Computed values

Li2Si2O5·10H2O (Cc) by HSE06 hybrid DFT -> calculated band gap 3.98 eV
Fe₃Sb₇O₁₄Br₂ (R3, #146) by r2SCAN+U+rVV10 -> calculated band gap 2.21 eV